Calculated properties

Formula & Symmetry & Method & Electronic mean free path ℓ at T = 300 K [nm] \\
\hline
lithium thorium antimonide LiThSb & I4/mmm, #139 & phonons alone in PBEsol, at 300 K & 7.2 \\
lithium platinum zinc hydride LiPt$_{3}$Zn$_{2}$H & P4/mmm, #123 & phonons alone in PBEsol, at 300 K & 28.9 \\